Calculated properties

Compound	Case	Functional	Atoms-in-molecules (AIM) charge on Cd [e]	Hirshfeld spin population of Cd, N↑ − N↓ [μB]	net spin moment [μB]	Distance of closest approach between Cd and B atoms [Å]
isolated cadmium atom on a free-standing hexagonal BN monolayer with a single nitrogen vacancy	where it lands from above	r²SCAN+rVV10	0.04	0.40	1	2.52